First-principles data

formula & symmetry & case & functional & remark & result \\
\hline
cubic Na2MgBeH6 & Fm-3m & - & DFT (r2SCAN) & - & net spin moment 0.00 μ_B/atom \\
10^18.1 cm⁻³ Be-doped GaAs from growth at 675 °C and anion share 0.5 & - & - & VASP (PBEsol) & in holes, at the solubility limit & log₁₀(doping limit/cm⁻³) 20.57 \\
CsCl-type VMn & - & - & r2SCAN+rVV10 & - & maximum local magnetic moment 2.50 μ_B; saturation magnetization 0.09 T; absolute value of the spin polarization at EF 10 % \\
MgO: MgO with 1 B, 1 O and 2 H added, and 2 Mg removed, in charge state −1, structure d0785a & - & - & our DFT code (PBEsol) & - & energy relative to the starting structure -7.52 eV \\
orthorhombic SbO(AsO4) & P212121 & - & r2SCAN+rVV10 & - & density 4.69 g/cm3; energy relative to competing phases -55 meV per atom; cohesive energy 4.30 eV atom⁻¹ \\
chalcopyrite CuAlTe2 & - & - & r2SCAN+rVV10 & - & energy relative to competing phases -32 meV per atom \\
LiBe2AlSe4 & Pc & - & DFT (r2SCAN) & - & atomic volume 19.8 Å3/atom \\
monoclinic BiZnO2Cl & P21/m & - & r2SCAN+rVV10 & - & me* 1.00 m0 \\
orthorhombic Ba2RhAg & Amm2 & - & DFT (r2SCAN) & - & atomic volume 31.7 Å3/atom \\
half-Heusler YAuSn & F-43m & - & r2SCAN+rVV10 & - & formation energy -0.96 eV atom⁻¹ \\
tetragonal HoZrSb & I4/mmm & (0 0 1) surface plane & RPBE & - & dissociation barrier of adsorbed NH3 (RPBE) 1.20 eV; RPBE activation energy for NH3 dissociation from the gas phase 0.57 eV; RPBE dissociative adsorption energy of NH3 (adjacent fragments) -0.71 eV; ETS for NH3 dissociation in RPBE 0.57 eV; RPBE E_ads(NH3, molecular) -0.62 eV \\
hexagonal NaTaTe2 & P63/mmc & - & r2SCAN+rVV10 & - & me* 0.49 m0 \\
OV⁰ in 3C-SiC with side C+C+C at (−1.2, −1.2, −1.2)% strain & - & - & our DFT code (PBE) & - & zero-phonon line (ZPL) 1.242 eV; Huang-Rhys factor S 0.772 \\
tetragonal AgMg2InTe4 & I-42m & - & hybrid DFT (HSE06) & - & theoretical min. direct gap 2.01 eV \\
triclinic Li3AgRe4O8F16 & P1 & - & r2SCAN+rVV10 & - & atomic volume 12.8 Å3/atom \\
tetragonal LaNi2ThN4 & I-42m & - & DFT (PBEsol) & - & atomic volume 12.6 Å3/atom \\